DFT results

Compound  System  Method  Remark  Result
N dangling bond (backed by two Si) near the interface of Si3N4 on GaN(1-100)  3.1 Å into the amorphous Si3N4 from interface 1, total charge 0, reaction: N• + H2 → N-H + H  LC-ωPBE  one path at one site in one model; not checked against measurements  energy of the reaction-path starting point relative to the neutral dangling bond and H2 at infinite separation 0.78 eV; energy at the top of the minimum-energy path relative to the unreacted neutral dangling bond and isolated H2 1.06 eV; FS energy referenced to the separated reactants, neutral dangling bond and gas-phase H2 0.10 eV; reaction energy at infinite separation of reactants and products -0.13 eV
a Ge dangling bond (backed by three Ge) near the interface of GeO2 on Ge(110)  0.9 Å into the Ge from interface 1, total charge 0, reaction: Ge• + H2 → Ge-H + H  HISS  one path at one site in one model; the released atom ends up bonded, not free; may include a change elsewhere in the stack; not checked against measurements  energy of the reaction-path starting point relative to the neutral dangling bond and H2 at infinite separation 0.06 eV; energy at the top of the minimum-energy path relative to the unreacted neutral dangling bond and isolated H2 1.23 eV; FS energy referenced to the separated reactants, neutral dangling bond and gas-phase H2 0.14 eV